First-principles data

monoclinic HfO2(001) between TaN(001) electrodes, Ta atom (bonded to 1 H at 1.91 Å, 5 N at 2.08 to 2.48 Å and 1 Ta at 2.84 Å; bonded to the added H; in the electrode's outer plane) at interstitial H (1.8 Å into the monoclinic HfO2(001) from the electrode's outer plane) in a stack / r2SCAN ΔSCF (remark: atoms' shifts narrowly missed their lab check; one small model of the interface; the stack has a lower, rebuilt form) / difference of the Ta 4f binding energy from that of gaseous TaF5 (the solid's counted from the Fermi level, and the gas's from the vacuum level) -11.86 eV / core-level Ta 4f binding-energy shift (relative to the mean line inside the electrode without the defect) 0.08 eV